Calculated properties

When Ti2ZnN in No. 12 is calculated with r²SCAN+rVV10, the mean atomic volume is 12.8 Å³ per atom.

We ran revTPSS on CoIrPt8 in No. 83 (remark: doubtful: it includes the strain energy of another functional's geometry) and found that its ΔH_mix relative to CoPt4 (I4/m) and IrPt4 (I4/m) is -10.43 meV per atom.

We ran MACE-MPA-0 (machine-learned potential) on LaSnSbS6 in No. 149 and found that its bulk elastic modulus is 54 GPa.

We ran r2SCAN on VSb2 (vanadium diantimonide) in No. 140 (under biaxial strain of -3% in the (110) plane) and found that its lowest ω_opt(Γ) (< 0 if imaginary) is 117.3 cm⁻¹.